First-principles data

With DFT (r2SCAN), we obtain for antipolar o-ZrO2 (Pbca) with 6.25% of cation sites occupied by Si and 6.25% by Sn (stress-free, one quasi-random Zr28Si2Sn2O64 cell) (remark: not checked against measurements; the monoclinic phase is strongly distorted; a more distorted form of the stress-free monoclinic phase is lower) a relative energy with respect to the monoclinic phase of 68.3 meV per formula unit.